| Compound | Space group | Method | dNN(Mn–F) [angstrom] | dNN(Cs–F) [angstrom] |
|---|---|---|---|---|
| CsMn2F6 | Imma | r²SCAN+U | 1.90 | 3.09 |